Computed values

Formula & Symmetry & Functional & Result \\
\hline
Co$_{3}$Ge$_{2}$S$_{2}$ & No. 166 & DFT-PBEsol & density 6.923 g/cm³; mean distance to the nearest neighbour 2.244 Å; lattice constant a 5.107 Å; lattice constant c 12.30 Å; mean distance from the Ge site to its first shell of neighbours 2.544 Å \\
MnFe$_{2}$B$_{2}$ & No. 127 & DFT-PBEsol & density 7.442 g/cm³; mean distance to the nearest neighbour 2.042 Å; lattice constant a 5.520 Å; lattice constant c 2.756 Å; mean distance from the Mn site to its 4 nearest neighbours 2.200 Å \\
In$_{4}$Cu$_{2}$AsPSe$_{4}$ & No. 21 & DFT-r2SCAN & density 5.484 g/cm³; mean distance to the nearest neighbour 2.498 Å; lattice constant a 5.908 Å; lattice constant b 17.48 Å; lattice constant c 5.910 Å; mean distance from the In site to its 4 nearest neighbours 2.608 Å \\
Hg$_{2}$MgS$_{2}$Se & No. 5 & r²SCAN+rVV10 & density 6.686 g/cm³; mean distance to the nearest neighbour 2.425 Å; lattice constant a 6.838 Å; lattice constant b 4.242 Å; lattice constant c 9.800 Å; β of the conventional cell 96.54 ° \\
Ga$_{4}$Na$_{4}$As$_{3}$P & No. 1 & DFT-r2SCAN & density 3.821 g/cm³; mean distance to the nearest neighbour 2.627 Å; lattice constant a 5.243 Å; lattice constant b 7.681 Å; lattice constant c 8.195 Å; mean distance from the Ga site to its 4 nearest neighbours 2.521 Å \\
Sn$_{3}$TaS$_{3}$Se$_{5}$ & No. 6 & rev-vdW-DF2 & density 5.697 g/cm³; mean distance to the nearest neighbour 2.606 Å; lattice constant a 6.059 Å; lattice constant b 3.716 Å; lattice constant c 13.31 Å; β of the conventional cell 91.26 ° \\
CoV$_{2}$ & No. 140 & DFT-r2SCAN & density 7.182 g/cm³; mean distance to the nearest neighbour 2.401 Å; lattice constant a 5.625 Å; lattice constant c 4.700 Å; mean distance from the V site to its 15 nearest neighbours 2.768 Å \\
Ga$_{2}$InZn$_{3}$Co$_{8}$Ti$_{2}$ & No. 139 & DFT-r2SCAN & density 8.725 g/cm³; mean distance to the nearest neighbour 2.475 Å; lattice constant a 5.754 Å; lattice constant c 11.70 Å; mean distance from the Co site to its 14 nearest neighbours 2.672 Å \\